First-principles data

r2SCAN on HSE06 geometries run on 4H-SiC, magnesium replacing silicon complexed with arsenic replacing silicon, 4H polytype, charge 0, spin 1/2, on the quasi-cubic site of Si and the quasi-cubic site of Si, about C1 symmetry, nucleus: Si with 4 C at 1.85 to 1.89 Å, 1.85 Å from the atom with the most spin, the higher in isotropic coupling's size of 2 such finished: integrated spin magnetization in the atom's Voronoi volume = -0.001 electrons
r2SCAN on HSE06 geometries run on monoclinic ZrO₂ [P2₁/c, No. 14], titanium replacing zirconium complexed with hafnium replacing zirconium, charge -1, spin 1/2, about C1 symmetry, nucleus: Ti with 7 O at 2.03 to 2.34 Å, part of the defect and with the most spin finished: integrated spin magnetization in the atom's Voronoi volume = 0.870 electrons
r2SCAN on HSE06 geometries run on ordered Hf₀.₅Zr₀.₅O₂ [Pc, No. 7], tungsten replacing hafnium complexed with aluminum replacing hafnium, polar orthorhombic phase, Hf and Zr in alternate (001) planes, charge -1, spin 1, about C1 symmetry, nucleus: W with 7 O at 1.98 to 2.31 Å, part of the defect and with the most spin finished: integrated spin magnetization in the atom's Voronoi volume = 1.465 electrons
DD-PBE0 on HSE06 geometries run on baddeleyite-type HfO₂, sulfur replacing oxygen complexed with sulfur replacing oxygen, charge +1, spin 1/2, on the O site with 3 Hf at a mean 2.08 Å and the O site with 3 Hf at a mean 2.08 Å, about C1 symmetry, nucleus: Hf with 6 O at 2.04 to 2.26 Å and 1 S at 2.60 Å, 2.6 Å from the atom with the most spin (remark: this charge is never the stable one) finished: integrated spin magnetization in the atom's Voronoi volume = -0.001 electrons